1. AlVSe2Te2 in Pm: vdW-DF-C09 magnetic moment per atom 0.2 μB per atom
2. BN in No. 216, (110)-oriented surface, thickness t = 7.7 Å: PBE specific surface energy 2.8 J/m^2
3. ZrTi2N3 in No. 164, (10-10)-oriented surface, thickness t = 8.0 Å: PBEsol E_vac − EF 4.1 eV
4. CaCoNiAs2 in I-4m2, (100) surface, 6.0 Å film: PBEsol E_vac − EF 4.0 eV
5. TiVO4 in P-421m: SevenNet-l3i5 (machine-learned potential) average volume per atom 10 Å^3/atom
6. TiNbCN in No. 119, neutral carbon vacancy (next to 2 Nb and 4 Ti), 32-atom supercell, referenced to the pure elements: PBEsol energy of formation 1.2 eV
7. ordered Sn0.25Ge0.25Si0.5O2 in No. 71: vdW-DF ΔEf -1.9 eV atom⁻¹
8. ReMoO6 in No. 99, vanadium substitutional on molybdenum, substituted fraction x = 1/4: PBE unit cell dimension a 5.297 Å, c-axis lattice parameter 3.933 Å, mean distance between the dopant and its 6 nearest neighbours 1.920 Å, relative variation of the volume per atom 0.179 %
9. rock-salt HfC, (110)-oriented surface, thickness t = 8.1 Å: PBE (remark: doubtful: it includes the strain energy of another functional's geometry) specific surface energy 3.9 J/m^2 [experimental value: HfC (phase not stated): mean surface energy 1.825 J/m² (1773 K, multiphase equilibrium)]
10. TiWN in No. 156: PBE electronic DOS in a window of about ±0.4 eV centered on the Fermi energy 0.434 states/eV per atom
11. monoclinic CoGe in C2/m: SevenNet-l3i5 (machine-learned potential) average volume per atom 13 Å^3/atom
12. Cd2SeTe in P3m1, (11-20) surface, 4.5 Å film: PBE CBM depth below vacuum 3.6 eV